La6SbBi5 [C2/m], (010) surface, 20.8 Å film / HSE06 hybrid DFT (remark: doubtful: it includes the strain energy of another functional's geometry) / surface energy 0.93 J/m^2
CoNi2Cu2 [P-3m1] / PBEsol+DMFT / largest lasting magnetic moment of any d shell in the paramagnetic regime 0.987 μB / maximum instantaneous local moment of a d shell 1.662 μB / quasiparticle mass enhancement 2.312
SnPt$_{2}$O$_{6}$, neutral O vacancy ($\mathrm{V_{O}}$) (next to 1 Pt and 2 Sn) in a sheet, vs. pure elements, 27 atoms/cell / SevenNet-0 (machine-learned potential) / defect formation energy 2.69 eV
Cu2ZnGeTe4 [I-4], Re substituting for Cu (site 2 of 2), 1 in 8 / r²SCAN+SOC (remark: doubtful: it includes the strain energy of another functional's geometry) / substitution energy E$_{sub}$ 3.18 eV